Calculated properties

bare Rh(111), surface Rh atom (bonded to 9 Rh, and to Cl of the adsorbate; level with the adsorbate-free surface's top heavy atom; one of 6 alike) beside the adsorbed product of the step MoO2Cl* → MoO2* + Cl* (earlier: MoO2Cl2 dissociates at its bond to Cl), coverage 1.01 per nm² / RPBE ΔSCF on r2SCAN+rVV10 geometries (remark: its lab check passed, but had no case like this; the product may have lower forms) / core-level Rh 3d5/2 binding energy (from the Fermi level, calibrated to one measured line) 306.90 eV / core-level Rh 3d5/2 binding-energy shift (relative to the substrate's own line) -0.32 eV
an O vacancy in amorphous In-Ga-Zn oxide (In:Ga:Zn = 2:3:1), mean over samples, Fermi level at the conduction band minimum, against ½O2 / HSE06 (relaxed in HSE06) (remark: a learned potential made the glass; not checked against measurements) / lowest formation energy plus long-range migration barrier (charge +2) 3.75 eV
an O vacancy in a stack of amorphous Ta2O5 between TiN(001) electrodes with 5.2 more O per nm², 6.2 Å from the electrode's outer plane at interface 1, in the amorphous Ta2O5, at a site bonded to 3 Ta, 8.6×10¹³ per cm² / r2SCAN (remark: one site in one model; includes a wider rearrangement of the stack; a lone defect's would differ; not checked against measurements) / formation energy at the electrode's Fermi level (against O2 molecules) 3.09 eV / scavenging energy to move this site's O into the electrode (negative if favourable) (on an inner site of the electrode's N, which is pushed towards the interface or into it) 3.26 eV / scavenging energy to move this site's O into the electrode (negative if favourable) (in a vacancy of N that the electrode already has) -1.63 eV / energy to move this site's O to the nearer interface (negative if favourable) 1.60 eV
monoclinic hafnium dioxide [P21/c, No. 14], Sn substituting for Hf (Sn_Hf), net spin 1 μB at charge +1 and 0 μB at charge 0 / DD-r2SCAN (remark: from an extrapolated curve; such values missed their lab check) / relaxation energy (charge +1, from the geometry of charge 0) 1.17 eV / Huang Rhys factor (charge +1, from the geometry of charge 0) 37
tetragonal (P42/nmc) Hf0.5Zr0.5O2 with Al on 12.5% of the cation sites and compensating vacancies on 3.12% of the O sites, clamped to the polar phase's (111) plane at 0% biaxial strain, in its own lowest orientation, one quasi-random Hf14Zr14Al4O62 cell / HSE06 on r2SCAN+rVV10 geometries (remark: not checked against measurements; the tetragonal cell is distorted, and is tetragonal only on average) / calculated band gap (counting any defect levels) 5.46 eV
the second intermediate in the aqueous cleavage of the Si-N bond of Si(OH)3-NH2 (a cluster model of silicon nitride) by acid hydrolysis with H3O⁺, 6 further explicit waters, etchant at 1 mol/L, associative path; at this point: adduct / B3LYP-D4/C-PCM / Si-N distance (bond to the leaving group) 1.980 Å
S substituting for Si at the coincidence interface of Si-terminated CoSi2(111) with bcc Ta(110), substituting for Si 0.4 Å from the interface plane, one solute atom per 1.22 nm², matched at 5:8 surface cells, rotated by 24.7°, Ta strained by 0.5% and -1.5% / r2SCAN (remark: not checked against measurements; an idealized interface, with no sites tried inside the Ta) / segregation energy from a substitutional site in bulk CoSi2 (negative if bound) -0.75 eV
diffusion of the Ru vacancy along the Σ7 (321)[-111] symmetric tilt grain boundary in CsCl-type RuAl / RPBE (remark: not checked against measurements) / segregation energy from the same defect in bulk RuAl (negative if bound) -0.90 eV